Formula	System	Method	Margin for making hydrogen at pH 7 by DD-RSH-CAM [eV]	Margin for making oxygen at pH 7 by DD-RSH-CAM [eV]	Limiting margin for splitting neutral water by DD-RSH-CAM [eV]
delafossite copper gallium oxide	(11$\bar{2}$0)-oriented surface, against: water	band alignment in DD-RSH-CAM (as a correction to r2SCAN)	1.32	0.68	0.68